r2SCAN+rVV10 predicts that indium chromium telluride (In2CrTe6) (space group P2_1/c) has a calculated smallest direct gap of 0.47 eV.